{"formula": "CsKSn2O3", "sg": "R-3m", "xc": "HSE06 with spin-orbit coupling", "calculated band gap [eV]": 1.76}